Within r2SCAN, Sb-for-Ge/Si substitution at the C49-phase TiSi2(010)/Si0.5Ge0.5(001) interface (1.62·10¹⁴ at./cm²) (remark: a lone dopant may differ; an idealized interface; this method failed its lab check) is found to have an E_rel (Si site, Si0.5Ge0.5 interior, main interface site = 0) of 1.30 eV, an E_rel (Ge site, Si0.5Ge0.5 interior, main interface site = 0) of 1.26 eV, a substitutional impurity energy on the silicon site in the sixth atomic plane of Si0.5Ge0.5, referenced to the principal interface site of 1.10 eV, an E_rel (replacing Si, Si0.5Ge0.5 atomic layer 3, ref. main interface site) of 0.72 eV, an E(Si site, 1st atomic layer of Si0.5Ge0.5) − E(main interface site) of 0.22 eV and an energy difference between the substitutional Si site in the first atomic layer of C49-TiSi2 and the main interface site (former minus latter) of 0.00 eV. Within r2SCAN, silicon sitting on aluminum or gallium sites where the Al0.5Ga0.5As layer meets the underlying GaAs(001) (1.56·10¹⁴ at./cm²) is found to have an E_rel (Ga site, GaAs interior, main interface site = 0) of -0.01 eV, an energy on the Ga site in the eighth atomic layer of GaAs relative to the main interface site of 0.00 eV, an energy on the Ga site in the fourth atomic layer of GaAs relative to the main interface site of 0.00 eV, an energy at the Ga site in the second atomic layer of GaAs relative to the main interface site of 0.00 eV, an E(Ga site, 1st atomic layer of Al0.5Ga0.5As) − E(main interface site) of 0.02 eV and an E(Al site, 1st atomic layer of Al0.5Ga0.5As) − E(main interface site) of 0.00 eV. Within HSE06, Sb in place of Ge or Si at the interface of Si0.5Ge0.5 on Ge(001) (1.55×10¹⁴ per cm²) (remark: the alloy is an ordered stand-in) is found to have an energy change on moving the impurity from the main interface site to a substitutional site in the germanium interior of 0.12 eV, an E(Ge site, 1st atomic layer of Si0.5Ge0.5) − E(main interface site) of 0.02 eV, an energy at the Ge site in the second atomic layer of Si0.5Ge0.5 relative to the main interface site of 0.00 eV and an E_rel (Ge site, Si0.5Ge0.5 interior, main interface site = 0) of -0.07 eV. C54-TiSi2(311)//Si(111) interface, Sc on Ti site (1.3·10¹⁴ at./cm²) was studied in r2SCAN (remark: the contact is strongly strained; an idealized interface; this method failed its lab check), where its energy of an interstitial in bulk Si relative to the main interface site equals 3.14 eV, its E(X_Ti, C54-TiSi2 layer 1) − E(X, main interface site) equals 0.00 eV and its energy required to move the impurity from the main interface site to a substitutional Ti site in bulk C54-TiSi2 equals 0.62 eV. Within r2SCAN, Be in place of Ge or Si at the interface of Si0.75Ge0.25 on Si(001) (1.69×10¹⁴ per cm²) (remark: the alloy is an ordered stand-in) is found to have an energy at the Si site in the second atomic layer of Si0.75Ge0.25 relative to the main interface site of 0.00 eV, an E_rel (Ge site, Si0.75Ge0.25 interior, main interface site = 0) of 0.03 eV and an E_rel (Si site, Si0.75Ge0.25 interior, main interface site = 0) of -0.05 eV. Within r2SCAN, an interfacial As_Ge or As_Si defect in the Si0.75Ge0.25/Si(001) heterostructure (1.69·10¹⁴ at./cm²) (remark: the alloy is an ordered stand-in) is found to have an E_rel (Si site, Si0.75Ge0.25 interior, main interface site = 0) of 0.05 eV and an E_rel (Ge site, Si0.75Ge0.25 interior, main interface site = 0) of -0.01 eV. Within r2SCAN, Bi_Ge at the GaAs/Ge(110) heterointerface (1.46·10¹⁴ at./cm²) is found to have an energy change on moving the impurity from the main interface site to a substitutional site in the germanium interior of 0.00 eV, an impurity energy with respect to the principal interfacial site for Ge-site substitution in the fourth atomic plane of germanium of 0.00 eV, a substitutional impurity energy in the second atomic plane of germanium, referenced to the principal interface site of 0.00 eV and a substitutional impurity energy in the first atomic plane of germanium, referenced to the principal interfacial site of 0.00 eV. interfacial arsenic impurity on silicon lattice sites, HfSi2(010) on Si(001) (1.69·10¹⁴ at./cm²) was studied in r2SCAN (remark: the contact is strongly strained; an idealized interface; this method failed its lab check), where its energy change on moving the impurity from the main interface site to a substitutional site in the silicon interior equals 0.67 eV, its E(Si site, 7th Si atomic layer) − E(main interface site) equals 0.66 eV, its energy for Si-site substitution in the third atomic layer of Si with respect to the main interfacial site equals 0.47 eV, its substitutional impurity energy in the first atomic plane of silicon, referenced to the principal interfacial site equals 0.40 eV, its energy at the Si site in the second atomic layer of HfSi2 relative to the main interface site equals 0.00 eV and its E_rel (replacing Si, HfSi2 atomic layer 3, ref. main interface site) equals 0.02 eV.